DFT results

Compound  Symmetry  System  Theory  Result
ZnInGa  P4/nmm  -  DFT-LDA  electronic DOS in a window of about ±0.4 eV centered on the Fermi energy 0.401 states/eV per atom
CuHgO2  C2/m  (010) surface, 4.5 Å film  HSE12  calculated band gap 1.66 eV
Zn2Mg2CsAs3  P-4m2  K-for-Cs substitution, on 1 of 4 sublattice sites  r2SCAN+D4  energy of substitution 0.33 eV
Ba2HgAsBi  Cmc21  -  mTASK  calculated minimum direct band gap 0.353 eV